DFT results

With scalar-relativistic PBE0, we obtain for an isolated pair of neutral H and Re atoms (lowest electronic state found, relative to the separate atoms) (remark: not checked against measurements) an interaction energy at a separation of 0.3 Å of 504.1 eV, an interaction energy at a separation of 0.35 Å of 346.8 eV and an interaction energy at a separation of 0.4 Å of 246.4 eV.
Calculations on a single gas-phase pair of neutral Ge and Ba atoms (lowest electronic state found, relative to the separate atoms) with scalar-relativistic CCSD(T) (remark: not checked against measurements) yield an interaction energy at a separation of 1.5 Å of 29.69 eV, an interaction energy at a separation of 1.6 Å of 20.00 eV, an interaction energy at a separation of 1.8 Å of 8.723 eV, an interaction energy at a separation of 2 Å of 3.393 eV, an interaction energy at a separation of 2.2 Å of 0.936 eV and an interaction energy at a separation of 2.4 Å of -0.080 eV.
Calculations on a single gas-phase pair of neutral Sr and Tc atoms (lowest electronic state found, relative to the separate atoms) with scalar-relativistic ωB97M-V (remark: not checked against measurements) yield an interaction energy at a separation of 2.2 Å of 0.284 eV and an interaction energy at a separation of 2.4 Å of -0.125 eV.
Calculations on a single gas-phase pair of neutral C and Sc atoms (lowest electronic state found, relative to the separate atoms) with scalar-relativistic PBE0 (remark: not checked against measurements) yield an interaction energy at a separation of 0.1 Å of 9321.4 eV, an interaction energy at a separation of 0.125 Å of 6550.8 eV, an interaction energy at a separation of 0.15 Å of 4840.0 eV, an interaction energy at a separation of 0.2 Å of 2870.3 eV, an interaction energy at a separation of 0.25 Å of 1809.9 eV and an interaction energy at a separation of 0.3 Å of 1196.9 eV.
With scalar-relativistic PBE0, we obtain for a single gas-phase pair of neutral Zn and Ga atoms (lowest electronic state found, relative to the separate atoms) (remark: not checked against measurements) an interaction energy at a separation of 0.25 Å of 9557.4 eV, an interaction energy at a separation of 0.3 Å of 6266.2 eV, an interaction energy at a separation of 0.35 Å of 4199.3 eV, an interaction energy at a separation of 0.4 Å of 2836.5 eV, an interaction energy at a separation of 0.45 Å of 1986.6 eV and an interaction energy at a separation of 0.5 Å of 1442.1 eV.
Calculations on a single gas-phase pair of neutral Na and Cd atoms (lowest electronic state found, relative to the separate atoms) with scalar-relativistic ωB97M-V (remark: not checked against measurements) yield an interaction energy at a separation of 0.5 Å of 1034.4 eV, an interaction energy at a separation of 0.6 Å of 586.8 eV, an interaction energy at a separation of 0.7 Å of 354.1 eV, an interaction energy at a separation of 0.8 Å of 225.1 eV, an interaction energy at a separation of 0.9 Å of 147.7 eV and an interaction energy at a separation of 1 Å of 96.51 eV.
Calculations on a single gas-phase pair of neutral Zn and Ag atoms (lowest electronic state found, relative to the separate atoms) with scalar-relativistic ωB97M-V (remark: not checked against measurements) yield an interaction energy at a separation of 0.3 Å of 8817.8 eV, an interaction energy at a separation of 0.35 Å of 5910.6 eV, an interaction energy at a separation of 0.4 Å of 4112.8 eV, an interaction energy at a separation of 0.45 Å of 2969.8 eV, an interaction energy at a separation of 0.5 Å of 2134.3 eV and an interaction energy at a separation of 0.6 Å of 1121.3 eV.
Calculations on an isolated pair of neutral Ne and Rb atoms (lowest electronic state found, relative to the separate atoms) with scalar-relativistic ωB97M-V (remark: not checked against measurements) yield an interaction energy at a separation of 0.2 Å of 7141.3 eV, an interaction energy at a separation of 0.25 Å of 4510.9 eV, an interaction energy at a separation of 0.3 Å of 2963.2 eV, an interaction energy at a separation of 0.35 Å of 2018.7 eV, an interaction energy at a separation of 0.4 Å of 1425.5 eV and an interaction energy at a separation of 0.45 Å of 1041.2 eV.
With scalar-relativistic MP2, we obtain for a single gas-phase pair of neutral Ir and Pt atoms (lowest electronic state found, relative to the separate atoms) (remark: not checked against measurements; lacks spin-orbit coupling, which matters here; far from CCSD(T), as second order isn't enough) an interaction energy at a separation of 1.6 Å of 13.53 eV and an interaction energy at a separation of 1.8 Å of 1.347 eV.
Calculations on a single gas-phase pair of neutral Ti and Br atoms (lowest electronic state found, relative to the separate atoms) with scalar-relativistic LDA (remark: not checked against measurements) yield an interaction energy at a separation of 0.6 Å of 738.7 eV, an interaction energy at a separation of 0.7 Å of 452.7 eV, an interaction energy at a separation of 0.8 Å of 287.3 eV, an interaction energy at a separation of 0.9 Å of 182.7 eV, an interaction energy at a separation of 1 Å of 116.6 eV and an interaction energy at a separation of 1.1 Å of 74.89 eV.
Calculations on a single gas-phase pair of neutral O and Zn atoms (lowest electronic state found, relative to the separate atoms) with scalar-relativistic LDA (remark: not checked against measurements) yield an interaction energy at a separation of 1.5 Å of -2.296 eV and an interaction energy at a separation of 1.6 Å of -2.770 eV.
Calculations on a single gas-phase pair of neutral B and Cr atoms (lowest electronic state found, relative to the separate atoms) with scalar-relativistic PBE0 (remark: not checked against measurements) yield an interaction energy at a separation of 0.1 Å of 8766.8 eV, an interaction energy at a separation of 0.125 Å of 6148.2 eV, an interaction energy at a separation of 0.15 Å of 4524.2 eV, an interaction energy at a separation of 0.2 Å of 2649.2 eV, an interaction energy at a separation of 0.25 Å of 1650.6 eV and an interaction energy at a separation of 0.3 Å of 1081.6 eV.
With scalar-relativistic PBE0, we obtain for a single gas-phase pair of neutral Sc and Ni atoms (lowest electronic state found, relative to the separate atoms) (remark: not checked against measurements) an interaction energy at a separation of 0.5 Å of 1069.9 eV, an interaction energy at a separation of 0.6 Å of 545.9 eV, an interaction energy at a separation of 0.7 Å of 294.3 eV, an interaction energy at a separation of 0.8 Å of 168.3 eV, an interaction energy at a separation of 0.9 Å of 100.1 eV and an interaction energy at a separation of 1 Å of 59.90 eV.
Calculations on a single gas-phase pair of neutral Al and Pt atoms (lowest electronic state found, relative to the separate atoms) with scalar-relativistic Hartree-Fock (remark: not checked against measurements; lacks spin-orbit coupling, which matters here) yield an interaction energy at a separation of 1.5 Å of 10.39 eV, an interaction energy at a separation of 1.6 Å of 5.621 eV, an interaction energy at a separation of 1.8 Å of 0.639 eV and an interaction energy at a separation of 2 Å of -1.164 eV.
Calculations on a single gas-phase pair of neutral Rb and W atoms (lowest electronic state found, relative to the separate atoms) with scalar-relativistic PBE0 (remark: not checked against measurements) yield an interaction energy at a separation of 0.8 Å of 573.4 eV, an interaction energy at a separation of 0.9 Å of 357.3 eV and an interaction energy at a separation of 1 Å of 226.9 eV.
With scalar-relativistic r²SCAN, we obtain for a single gas-phase pair of neutral C and Nb atoms (lowest electronic state found, relative to the separate atoms) (remark: not checked against measurements) an interaction energy at a separation of 1.5 Å of -4.011 eV.
With scalar-relativistic PBE0, we obtain for a single gas-phase pair of neutral Ge and I atoms (lowest electronic state found, relative to the separate atoms) (remark: not checked against measurements) an interaction energy at a separation of 1.3 Å of 54.65 eV, an interaction energy at a separation of 1.4 Å of 36.31 eV, an interaction energy at a separation of 1.5 Å of 23.68 eV, an interaction energy at a separation of 1.6 Å of 14.91 eV, an interaction energy at a separation of 1.8 Å of 4.595 eV and an interaction energy at a separation of 2 Å of -0.239 eV.
With scalar-relativistic ωB97M-V, we obtain for an isolated pair of neutral He and Br atoms (lowest electronic state found, relative to the separate atoms) (remark: not checked against measurements) an interaction energy at a separation of 0.07 Å of 8452.5 eV, an interaction energy at a separation of 0.1 Å of 4952.5 eV, an interaction energy at a separation of 0.125 Å of 3448.9 eV, an interaction energy at a separation of 0.15 Å of 2505.4 eV, an interaction energy at a separation of 0.2 Å of 1432.7 eV and an interaction energy at a separation of 0.25 Å of 891.1 eV.
Calculations on a single gas-phase pair of neutral P and Kr atoms (lowest electronic state found, relative to the separate atoms) with scalar-relativistic CCSD(T) (remark: not checked against measurements) yield an interaction energy at a separation of 1.8 Å of 5.769 eV, an interaction energy at a separation of 2 Å of 3.364 eV, an interaction energy at a separation of 2.2 Å of 2.344 eV, an interaction energy at a separation of 2.4 Å of 1.755 eV, an interaction energy at a separation of 2.6 Å of 0.990 eV and an interaction energy at a separation of 2.8 Å of 0.543 eV.
Calculations on a single gas-phase pair of neutral Nb and Tl atoms (lowest electronic state found, relative to the separate atoms) with scalar-relativistic CCSD(T) (remark: not checked against measurements; less sure, as one determinant describes the pair poorly) yield an interaction energy at a separation of 0.35 Å of 11107.0 eV.
With scalar-relativistic r²SCAN, we obtain for a single gas-phase pair of neutral Xe and Ba atoms (lowest electronic state found, relative to the separate atoms) (remark: not checked against measurements) an interaction energy at a separation of 3.75 Å of 0.133 eV, an interaction energy at a separation of 4 Å of 0.095 eV and an interaction energy at a separation of 4.4 Å of 0.059 eV.
With scalar-relativistic CCSD(T), we obtain for a single gas-phase pair of neutral Cr and Y atoms (lowest electronic state found, relative to the separate atoms) (remark: not checked against measurements) an interaction energy at a separation of 0.35 Å of 4321.6 eV, an interaction energy at a separation of 0.4 Å of 2974.5 eV, an interaction energy at a separation of 0.45 Å of 2130.8 eV, an interaction energy at a separation of 0.5 Å of 1566.5 eV, an interaction energy at a separation of 0.6 Å of 887.6 eV and an interaction energy at a separation of 0.7 Å of 523.9 eV.
Calculations on an isolated pair of neutral H and Ag atoms (lowest electronic state found, relative to the separate atoms) with scalar-relativistic r²SCAN (remark: not checked against measurements) yield an interaction energy at a separation of 0.05 Å of 8839.0 eV, an interaction energy at a separation of 0.07 Å of 5521.0 eV, an interaction energy at a separation of 0.1 Å of 3213.0 eV, an interaction energy at a separation of 0.125 Å of 2219.1 eV, an interaction energy at a separation of 0.15 Å of 1610.0 eV and an interaction energy at a separation of 0.2 Å of 947.6 eV.
Calculations on a single gas-phase pair of neutral Ni and Os atoms (lowest electronic state found, relative to the separate atoms) with scalar-relativistic PBE0 (remark: not checked against measurements) yield an interaction energy at a separation of 0.8 Å of 409.9 eV and an interaction energy at a separation of 0.9 Å of 237.7 eV.